Calculated properties

Compound	Space group	Functional	Net moment [μB per atom]
Fr2MnI5Cl	I4mm	LAK	0.34
Ni$_{5}$Mn	P-6m2, No. 187	revTPSS	0.93
AgPtMn	I4mm, No. 107	OFR2	1.39
Ga$_{2}$CoNb	P4/mmm, No. 123	r²SCAN	0.17